Computed values

| compound | space group | case | functional | remark | result |
|---|---|---|---|---|---|
| In2Ga3As2Bi3 | Imm2 | +1.5% biaxial strain in the (001) plane | r²SCAN | - | maximum first-shell In–neighbour separation r_max 2.880 angstrom; strain perpendicular to the (001) plane -1.536 % |
| Hf5TiRh8In2 | P2/m | biaxial ε_∥ = -2.4%, (100) plane | r²SCAN | - | maximum first-shell In–neighbour separation r_max 3.195 angstrom; strain perpendicular to the (100) plane 3.499 % |
| In2GaP2As | Immm | external pressure of 5 GPa | r²SCAN | - | maximum first-shell In–neighbour separation r_max 2.764 angstrom; (V − V_0)/V_0 -5.181 % |
| Co6Fe3Al2In | Immm | -1.5% [100] uniaxial strain | PBEsol | - | maximum first-shell In–neighbour separation r_max 2.905 angstrom; mean transverse normal strain 0.463 % |
| NaInAs | C2/m | -0.5% biaxial strain in the (001) plane | PBEsol | - | maximum first-shell In–neighbour separation r_max 2.853 angstrom; strain perpendicular to the (001) plane 0.718 % |
| C20H16Br4InS8Se8 | P-1 | external pressure of 2 GPa | r2SCAN+D3(BJ) | - | maximum first-shell In–neighbour separation r_max 2.516 angstrom; (V − V_0)/V_0 -10.96 % |
| In2Te | Fmm2 | shear strain of +5.4% between the [100] and [010] directions | r²SCAN | doubtful | maximum first-shell In–neighbour separation r_max 3.280 angstrom |
| ZnInGeAs3 | Cm | +3% biaxial strain in the (001) plane | r²SCAN | - | maximum first-shell In–neighbour separation r_max 2.677 angstrom; strain perpendicular to the (001) plane -2.342 % |